Compound; Case; Theory; Distance from the Pb atom to its nearest neighbour, N (charge +1) [Å]; Displacement of the Pb atom from the lattice site (charge +1) [Å]
cubic boron nitride; substitutional Pb impurity at the B site (Pb_{B}); DFT (r2SCAN); 1.93; 0.01